Simulation summary

HSE06 predicts that K₂NaAgF₆ (potassium sodium silver fluoride) (space group Fm-3m) (with the lattice vectors of K₂NaCuF₆) (remark: doubtful: a missing or small moment may come from starting with too little spin, or none) has a lowest optical phonon at the zone centre (negative if imaginary) of -2228 cm⁻¹.

PBEsol gives rhombohedral LaAlO₃ (space group R-3c) a static permittivity of 27.1. In experiments on LaAlO3 (R-3c), the static permittivity is 24 (pseudocubic).

vdW-DF gives SrZnO₂ (strontium zinc oxide) (space group R-3m) a hole mass (harmonic mean over directions) of 1.447 m_e, an elastic constant C11 of 73.45 GPa, an elastic constant C12 of 30.76 GPa, an elastic constant C13 of 45.70 GPa and an elastic constant C33 of 185.8 GPa.

r²SCAN predicts that Cd₂Zr₃O₈ (cadmium zirconium oxide) (space group C2/m) (under uniaxial strain of -2.4% in the [001] direction, other dimensions fixed) has a static permittivity of 16.8.